First-principles data

In4AlGaAs4Sb2 (C2) was studied in GGA-PBEsol, where its volume equals 28 Å³/atom.

Within GGA-PBE, body-centered cubic molybdenum(111) (8.1 Å thin film) (remark: doubtful: it includes the strain energy of another functional's geometry) is found to have a surface energy of 3.1 J/m2. As measured, Mo (Im-3m) has a mean surface energy of 1.96 J/m² (at melting point).

Within GGA-PBEsol, the niobium nitride Nb4N5 (I4/m) is found to have an energy of formation of -1.3 eV/atom.

A neutral N self-interstitial (N_i) in hafnium nitride chloride (R-3m) ((0001) biaxial strain ε = +1.6% (indexed on the ordered crystal's axes), 24 atoms per cell) was studied in PBE+D3(BJ), where its calculated widest gap near the Fermi level equals 1.475 eV and its calculated gap between filled and empty levels equals 0.416 eV. When undoped HfNCl (β, R-3m) is measured, the band gap is 3.5 eV (indirect, approximate).